At the PBEsol+SOC level, a zircon-type CrEuO$_{4}$(110) slab (5.2 Å thick layer) shows a surface energy per unit area of 0.6 J/m^2.
At the r²SCAN+SOC level, Ge substituting for Si in chalcopyrite ZnSiP2 (I-42d) (1 in 8) shows a substitution energy of 0.5 eV.